Calculated properties

Calculations on electrons in the conduction band of NbOI3 [C2, No. 5] with HSE06+SOC yield a Seebeck coefficient at 900 K (doping 1e+18 per cm³) of -700 μV/K, a Seebeck coefficient at 900 K (doping 1e+19 per cm³) of -563 μV/K, a Seebeck coefficient at 900 K (doping 1e+20 per cm³) of -365 μV/K and a Seebeck coefficient at 900 K (doping 1e+21 per cm³) of -162 μV/K.
Calculations on CuFeSe2 [P-42m] with r2SCAN and PBEsol+U yield a static permittivity of 18.8.